monoclinic Au2AgCsSe2 (C2/m, no. 12), neutral Se_Ag, periodic cell with 36 atoms
functional: GGA-PBEsol
remark: doubtful
total magnetization of the cell: 0.392 Bohr magnetons
max. atomic spin moment ms: 0.097 Bohr magnetons

tetragonal PdPt4V5 (P4/mmm, no. 123)
functional: BEEF-vdW
formation enthalpy: -0.4 eV per atom

cubic Ti2C, neutral V_Ti, Ti-rich limit, 24-atom supercell
functional: PET-MAD-S 1.6 (machine-learned potential)
defect formation enthalpy ΔHf: 4.9 eV

Ta4Al2CN (P-3m1), neutral N interstitial, 32-atom cell, from the pure elements
functional: r2SCAN+D3(BJ)
defect formation enthalpy ΔHf: -1.5 eV

orthorhombic NiCoSi4 (Pmmn, no. 59), Al_Co, 1/4 substitution
functional: r²SCAN
lattice parameter along the a axis: 3.830 Å
b-axis lattice constant: 5.437 Å
lattice parameter c: 7.643 Å
average nearest-neighbor distance at the 8-coordinate dopant site: 2.484 Å
relative change in mean atomic volume: 4.973 %

tetragonal PdRu3Sc4 (P4/mmm, no. 123)
functional: r²SCAN
average DOS within approximately ±0.4 eV of the Fermi level: 0.533 states/eV per atom

monoclinic GaAlMg5Ca (C2/c, no. 15)
functional: HSE
remark: doubtful: the cell and its end members may not have kept one structure
mixing enthalpy with respect to Immm CaMg5Ga2 and Immm CaMg5Al2: 7.571 meV/atom

cubic Fe8Mn3Si5 (Pm-3m, no. 221), Ge_Si (site 3 of 3), 20% Ge doping
functional: HSE
remark: doubtful: the cell isn't fully relaxed
average DOS within approximately ±0.4 eV of the Fermi level: 0.383 states/eV per atom
spin polarization P close to the Fermi level: -20.60 %
total magnetization of the cell: 26.68 Bohr magnetons
max. atomic spin moment ms: 3.394 Bohr magnetons